DFT results

formula	space group	system	functional	WF [eV]
Zr2B2N	R-3m	(01-18) surface	DFT (r2SCAN)	3.69
LaWB4	P6/mmm	(11-22) surface	DFT (r2SCAN)	2.49
RuAs	P63/mmc	(10-11) surface	DFT (r2SCAN)	4.80
Nb4As3N	P63/mmc	(11-20) surface	DFT (r2SCAN)	4.30
Ba16CuZn3Ga4N16	Pmmm	(201) surface	r²SCAN+rVV10	1.85
HfTiO	Cmmm	(021) surface	DFT (r2SCAN)	3.79
Mg3Ag	Pm-3m	(211) surface	DFT-PBEsol	3.77
ThCu5Sn	Pnma	(103) surface	r²SCAN+rVV10	3.92
HfNb4Mo	Pmma	(113) surface	DFT (r2SCAN)	4.53
ScMoC2	P63/mmc	(10-10) surface	DFT (r2SCAN)	3.58
Tm3S4	Cmmm	(201) surface	DFT (r2SCAN)	3.11
Mg2N	R-3m	(0001) surface	DFT (r2SCAN)	3.56
D022 TiAl3	I4/mmm	(101) surface	DFT (r2SCAN)	4.38
Rb3O	P63/mcm	(21-30) surface	r²SCAN+rVV10	1.89
half-Heusler HfOsTe	-	(110) surface	r²SCAN+rVV10	3.94
Ti2WRe	Fm-3m	(211) surface	DFT-PBEsol	4.13
Pd3Pb2Sb	P63/mmc	(11-22) surface	DFT (r2SCAN)	4.32
Mg10N	C2/m	(201) surface	DFT (r2SCAN)	3.70
PtAu4	I4/mmm	(105) surface	DFT (r2SCAN)	5.33
LiAuGa2	Fm-3m	(331) surface	DFT (r2SCAN)	3.67
antiperovskite Co3CuN	-	(111) surface	DFT (r2SCAN)	5.29
TiRhPt6BeSi	Cmmm	(010) surface	DFT (r2SCAN)	5.46
Ta2Nb6O	I4/mmm	(103) surface	DFT (r2SCAN)	3.78
Mg2NiBeGe2	P-4m2	(113) surface, no spin	DFT (r2SCAN)	4.20
SiBAs	Imm2	(010) surface	DFT (r2SCAN)	4.86
MgNi3Rh3P4	P-6m2	(11-22) surface, no spin	DFT (r2SCAN)	4.44
TbScSe2	C2/m	(100) surface	DFT (r2SCAN)	2.94
CaNd3Te4	R-3m	(10-17) surface	DFT (r2SCAN)	2.91
A15 Ta3Sb	-	(221) surface	DFT (r2SCAN)	3.88
Ni2B	Fm-3m	(110) surface, no spin	DFT (r2SCAN)	4.99
CaRhIr	Imma	(001) surface	DFT (r2SCAN)	3.68
SrHfS2	P63/mmc	(10-12) surface	DFT (r2SCAN)	3.06